DFT results

crystal	symmetry	case	theory	remark	result
nickel oxide NiO2	Fm-3m	-	PET-MAD-S 1.6 (machine-learned potential)	doubtful: it includes the strain energy of another functional's geometry	energy difference ΔE with respect to the P-3m1 phase 501.7 meV per atom
CaLaLiIn	P4/nmm	-	PET-MAD-S 1.6 (machine-learned potential)	-	V/N 29.0 Å3/atom
Hg4ZnSe2Te3	R3m	+4.5% shear strain between [0001] and [1-100]	SevenNet-0 (machine-learned potential)	-	strain energy 1.702 meV per atom; shear stress 0.365 GPa
AlGeSb	P-3m1	-	LAK	-	calculated bandgap 0.00 eV
barium gallium niobium oxide Ba2GaNbO6	P4/mmm	-2.4% uniaxial strain along [100]	DFT (r2SCAN)	-	strain energy 6.481 meV per atom; uniaxial stress σ (positive in tension) -6.682 GPa
VAu6Cu intermetallic	P4/mmm	-	DFT (r2SCAN)	-	net magnetization 0.00 Bohr magnetons per atom
Sn3As2Se6	P-31m	-	DFT (PBEsol)	-	formation energy -0.22 eV atom⁻¹
yttrium osmium platinum silicide Y2OsPt3Si4	P-4m2	-	DFT (PBEsol)	-	formation energy -1.08 eV atom⁻¹
hafnium selenide Hf5Se4	I4/m	-	SevenNet-l3i5 (machine-learned potential)	-	B_0 81 GPa
Cd2MgSSe2	P-3m1	-	HSE12s	-	calculated minimum direct energy gap 2.090 eV; median energy of optical transitions 5.734 eV
Sr4CuAg3Zn2 intermetallic	Cm	-1% biaxial strain in the (001) plane	hybrid DFT (HSE06)	-	strain energy 1.229 meV per atom; mean in-plane normal stress in the tension-positive convention -0.733 GPa
MgTa2O6	P42/mnm	-3% uniaxial strain along [110]	DFT (PBEsol)	-	conduction-band effective mass 1.32 m0